DFT results

| Compound | Symmetry | Theory | Result |
|---|---|---|---|
| ordered Mg0.5Cd0.5O | R-3m | r²SCAN | lattice contribution to the thermal conductivity along a at 300 K (Boltzmann transport, r2SCAN functional) 9.05 W m⁻¹ K⁻¹; component of the lattice thermal conductivity tensor along b at 300 K (DFT-r2SCAN, BTE) 9.05 W m⁻¹ K⁻¹; lattice thermal conductivity κ_L in the c direction at 300 K from the phonon BTE with the r2SCAN functional 8.11 W m⁻¹ K⁻¹; phonon mean-free-path at a normalised accumulated thermal conductivity of 0.5 at 300 K (Peierls–Boltzmann equation, r²SCAN) 19.7 nm; mean κ_lat at 300 K with no phonon–isotope scattering (r2SCAN phonon BTE) 8.97 W m⁻¹ K⁻¹; Γ_4ph/Γ_total of heat-carrying phonons at 300 K (r2SCAN, BTE) 7.8 % |
| FePt2 | I4/mmm | r²SCAN, with independent particles | extinction coefficient κ of the film at a wavelength of 193 nm 1.59; film refractive index at 193 nm 1.41 |
| Hf4TaN4 | I4/m | a learned potential, quasi-harmonic to first order, on a structure that the potential relaxed and DFT didn't | α_L (directional avg., 300 K, ML potential) 5.7 ×10⁻⁶ K⁻¹; linear thermal expansivity α averaged over 300–1000 K with a machine-learned force field 6.7 ×10⁻⁶ K⁻¹; Grüneisen γ (300 K, ML potential) 1.71; thermal pressure coefficient αK_T at 300 K (MLIP) 4.48 MPa/K; a-axis CTE at 300 K (MLIP) 6.1 ×10⁻⁶ K⁻¹; α_b (300 K, MLIP) 6.1 ×10⁻⁶ K⁻¹ |
| (10-14) Sc2SnSb surface | R-3m | r²SCAN | γ_surf 0.62 J/m² |
| YCd4 | Imma | r²SCAN+rVV10 | total magnetic moment per atom 0.00 Bohr magnetons per atom |
| CIPS (copper indium thiophosphate) | - | strained cells' stresses (r²SCAN+rVV10) | AMSET input longitudinal modulus 62 GPa |
| Sr5Ga6O14 | P21/c | HSE06 | low-frequency dielectric constant 11.7 |
| (21-30) Y6FeBi2 surface | P-62m | r²SCAN | γ_surf 0.90 J/m² |